Calculated properties

YAl3N4 (yttrium aluminum nitride) [Cm, No. 8], Li_Y, atomically ordered alloy by r2SCAN with HSE06 band edges (remark: not converged with the cell's size; such peaks were too low in GaN) → peak emission energy E_em for hole capture at charge -1 (if radiative) 0.78 eV
niobium disilicide [P6222, No. 180], bound P–vacancy pair, with the vacancy on the Si site,, 5 Nb and 7 Si around the P atom, energy to form the vacancy counted, P2 gas as the P source, removed Si placed in a pure Si reservoir by r2SCAN+rVV10 on rescaled r2SCAN geometries (remark: not checked against measurements) → solution energy E_sol excluding zero-point energy -1.26 eV, E_sol incl. r2SCAN ZPE -1.24 eV
defective BaTiO3 in the perovskite structure with 1 O vacancy and 2 Ti-site In per 8 f.u., most favorable arrangement found, cell and ions relaxed, space group P1, referred to pseudo-cubic axes a ≤ b ≤ c by PBEsol on r2SCAN+rVV10 geometries (remark: not checked against measurements) → ⟨Z*_aa⟩ of Ti 5.69 e, avg. Ti Born effective charge (BEC, bb component) 5.70 e, site-averaged BEC of Ti along c 5.03 e, ⟨Z*_aa⟩ of O -2.79 e, avg. O Born effective charge (BEC, bb component) -2.79 e, site-averaged BEC of O along c -2.67 e
transition state of the gas-phase oxidative addition Ir(Me-amd)(CO)2 + N2H4 → Ir(Me-amd)(NH2)2(CO)2, singlet path; Me-amd: N,N'-dimethylacetamidinate by ωB97X-D3(BJ) (remark: spin-contaminated) → imaginary frequency magnitude 823 1/cm, q_Hirshfeld (first reactant fragment) -0.06 e, absolute net spin density on the first-reactant fragment 0.33
Rh(111) (clean), band of the antisymmetric Co-C stretch of CH bonded to two C and Co (2 modes per cell) at the reacting site after the step CoCp(CO)2 → Co(C5H5)(CO)* + CO*, computational cell 1.0 nm² in area by r2SCAN+rVV10 (remark: not checked against measurements; the product may have lower forms) → infrared intensity per cell for polarization perpendicular to the surface 0.2 km/mol
non-crystalline Ga-Zn oxide of metal composition Ga:Zn = 1:1, Zn atom (bonded to 3 O at 1.86 to 1.93 Å), pristine, quenched model 5 by r²SCAN (remark: such values missed their lab check; a learned potential made the glass) → ⁶⁷Zn NQCC (C_Q) 52.4 MHz, EFG asymmetry parameter η 0.41
wurtzite AlN [P63mc], Si on Al's site next to a vacancy of N, charge +1, spin 1/2, about Cs symmetry by DD-PBE0 on HSE06 geometries → spin population summed over all Al atoms 0.38 electrons, spin population summed over all N atoms 0.28 electrons, spin population summed over all Si atoms 0.34 electrons
t-phase HfO2 (P42/nmc) with 6.25% Ho (cation-site basis) and 1.56% compensating O vacancies (O-site basis), 0 GPa, Hf30Ho2O63 quasirandom supercell, single configuration by r²SCAN (remark: not checked against measurements; the tetragonal cell is distorted, and is tetragonal only on average; the atoms moved further after the cell was relaxed, which leaves some stress) → average ion-clamped dielectric constant ε_∞ 4.67
reaction Ir(cod)(Cp)* → Ir(cyclo[CCHCHCHCH])(cod)* + H* on Ir(211) precovered with 1.6 (Cp) per nm², 1.82 nm² cell, cod: 1,5-cyclooctadiene by RPBE//rev-vdW-DF2 (remark: the barrier may be far too high, as the path may not begin at the reactant's lowest pose; the clean surface was searched harder than the layer; the clean surface's value is doubtful; it binds differently on the clean surface) → transition-state destabilisation relative to the clean surface, both energies referenced to the gas (positive = less stable) 1.09 eV
Ga7AlAs8 (gallium aluminum arsenide) [F-43m, No. 216], B_i, ordered alloy, at the chemical-potential limit that minimizes the defect formation energy, μ_B = -0.09 eV referenced to the element by r2SCAN with HSE06 band edges (remark: a lower state may be missing; not checked against measurements) → defect formation energy ΔH_D,q (q = +2, E_F = E_V) 3.45 eV, defect formation energy ΔH_D,q (q = +1, E_F = E_V) 3.31 eV, defect formation energy ΔH_D,q (q = 0, E_F = E_V) 4.42 eV, defect formation energy ΔH_D,q (q = -1, E_F = E_V) 5.48 eV, defect formation energy with E_F halfway between the VBM and CBM 4.05 eV
displacement of one H2O from [VO(H2O)5]²⁺(aq) by SO4²⁻(aq) to form [VO(SO4)(H2O)4](aq), ligand, in any protonation state: sulfate by ωB97M-V/SMD//B3LYP-D4 with no outer waters (remark: this method missed its lab check; the method's mean absolute error on like measurements is 9.3 log units) → log₁₀ K_bind (25 °C) 14.6, standard free energy of reaction (ΔG°_r, 25 °C) -83.6 kJ mol⁻¹
4H-carborundum, As_Si-Sc_Si associate, 4H polytype, charge 0, on the Si site with 4 C at 1.89 to 1.90 Å and the Si site with 4 C at 1.88 to 1.89 Å, atom: Sc with 4 C at 2.10 to 2.17 Å, part of the defect by r²SCAN → ground-state q_Bader(Sc) 1.71 e
dissociation of adsorbed Al(CH3)3 into adsorbed Al(CH3)2 and CH3 on Al-terminated RuAl(100) with 22.3 preadsorbed Ru atoms per nm², slab area 1.07 × 10⁻¹⁴ cm² per cell by rev-vdW-DF2 (remark: this method missed its lab check on clean surfaces' barriers; the program warned about an electronic state; an adsorbed state may be short-lived; the surface itself rearranges; the layer rearranges into a lower form than its reference; the layer has a lower arrangement that the search missed; the layer is metastable; no saddle was found on the path) → height of the proposed path's energy maximum above the individually adsorbed products 0.72 eV
gallium(III) antimonide-I, Te_Sb, charge +1, atom: Sb with 4 Ga at 2.64 to 2.67 Å, 4.3 Å from the defect by r²SCAN → ground-state q_Bader(Sb) -0.31 e, Bader charge difference Δq of Sb (defective minus pristine crystal) 0.00 e
fluorinated ZnO(10-10) (wurtzite) with F at 11.9 per nm², surface F atom (bonded to Si of the adsorbate; level with the adsorbate-free surface's top heavy atom) beside reacted SiMe3Cl (split into C3H9Si (on F) and Cl (on Zn)), areal coverage of 0.75 per square nanometer by r2SCAN+rVV10 (remark: the surface is metastable, as it has a lower form; other products may be lower) → F–Si(ads) bond length 1.67 angstrom
Zn at the Σ7 (111) twist grain boundary in fcc Cu, one solute atom per 1.16 nm² by RPBE (remark: the same calculation in r2SCAN missed its lab check) → E_seg,min (from a bulk Cu substitutional site, negative if bound) -0.05 eV
magnesium and tungsten co-doped GaN, hexagonal BN-like polymorph with planarity enforced, 12.5% and 4.17% of cation sites respectively, 0 GPa, Ga40Mg6W2N48 quasirandom supercell, single configuration by HSE06 on r2SCAN+rVV10 geometries (remark: this method missed its lab check) → computed band gap (counting any defect levels) 2.24 eV
capacitor at V = 0 (film: wurtzite Al0.67Sc0.33N (0001), both electrodes: TiN (111) with Ti termination), 8 cation planes thick, ordered alloy with zigzag chains of the rarer cation, rock-salt TiN strained to fit the film, abrupt single-domain model, polarized from bottom to top, with one added N atom in the layer of cation plane 4 from the bottom, one per 55 Å², neutral cell, planes counted from the interface that the polarization points away from by r2SCAN+rVV10 (remark: not checked against measurements; the electrode is strained by up to 5.6%) → out-of-plane polar off-centering of cations relative to anions in cation plane 1 0.68 angstrom, out-of-plane polar off-centering of cations relative to anions in cation plane 2 0.57 angstrom, out-of-plane polar off-centering of cations relative to anions in cation plane 3 0.57 angstrom, out-of-plane polar off-centering of cations relative to anions in cation plane 4 0.68 angstrom, out-of-plane polar off-centering of cations relative to anions in cation plane 5 0.50 angstrom, out-of-plane polar off-centering of cations relative to anions in cation plane 6 0.48 angstrom
gaseous InMe2(NSi2H6), name: (disilylamido)dimethylindium by binary-encounter-Bethe (BEB) theory on G0W0 levels//ωB97X-D3(BJ) (remark: not checked against measurements) → 10 eV total electron ionisation (EI) cross-section 0.0967 Å², 12 eV total electron ionisation (EI) cross-section 0.912 Å², 15 eV total electron ionisation (EI) cross-section 3.62 Å², 20 eV total electron ionisation (EI) cross-section 8.93 Å², 30 eV total electron ionisation (EI) cross-section 16.0 Å², 50 eV total electron ionisation (EI) cross-section 21.2 Å²
parallel bilayer of GaSe-type InS on SnSe2 in AbC CaaC stacking, stacking listed bottom to top, anions in uppercase, layers strained to a common in-plane lattice constant by rev-vdW-DF2 (remark: not checked against measurements) → electrostatic potential jump from the vacuum below to the vacuum above 12.2 mV
zinc-blende InP [F-43m], S on P's site next to a vacancy of P, charge +1, spin 1/2, about C1 symmetry, nucleus: In with 2 P at 2.63 to 2.71 Å and 2 In at 3.22 to 3.23 Å, 3.22 Å from the atom with the most spin by DD-PBE0 on HSE06 geometries (remark: this charge is never the stable one) → Voronoi atomic spin population ρ 0.149 electrons
In-Ga-Zn oxide (amorphous, 1:4:1 metal atomic ratio), O atom (bonded to 3 Ga at 1.86 to 1.88 Å), pristine, quenched model 6 by HSE06 on r2SCAN geometries (remark: such values missed their lab check; a learned potential made the glass) → ¹⁷O quadrupolar coupling constant C_Q 6.68 MHz
bare Co(0001), F atom (in F2S; bonded to S; one of 2 alike) of reacted SF4 (split into F2S (on Co) and 2 × F (on Co)), coverage 1.19 per nm² by PBEsol ΔSCF on r2SCAN+rVV10 geometries (remark: not checked against measurements; other products may be lower) → ΔE_B(F 1s) + Φ(adsorbate-free surface), relative to the average over 4 F bonded to S in gaseous SF4 -4.35 eV
Si–N bond cleavage in the silicon nitride cluster model Si(NHSiH3)(OH)2-NHSiH3 by HF with HCl in aqueous solution, 3 additional explicit water molecules, 1 M preassociated etchant, associative pathway by ωB97M-V/SMD//B3LYP-D4 (remark: this method missed its lab check) → ΔG(separated reactants → reactant complex) at 25 °C -0.8 kJ mol⁻¹, free energy of TS1 with respect to the isolated reactants at 25 °C (Si–F formation with 3 H transfers) 22.0 kJ mol⁻¹, free energy ΔG of the reaction intermediate referenced to infinitely separated reactants (adduct, 25 °C) -23.3 kJ mol⁻¹, Gibbs energy at 25 °C of the second transition state, where the silicon–nitrogen bond breaks, referenced to infinitely separated reactants -12.9 kJ mol⁻¹, ΔG of the product complex vs. separated reactants (25 °C) -71.7 kJ mol⁻¹